Within r²SCAN+rVV10, an isolated Nb atom on suspended single-layer h-BN containing a hexavacancy whose 6 edge atoms are each passivated by one H (most stable binding configuration) is found to have an atom–sheet distance, measured from the sheet's mid-plane of 0.53 Å, a Bader partial charge of niobium of 0.76 e, a Hirshfeld magnetic moment of Nb of 2.50 μB, a net magnetic moment (spin) of 3 μB, a nearest-neighbour Nb–H distance of 1.86 Å and a nearest-neighbour Nb–B distance of 2.28 Å.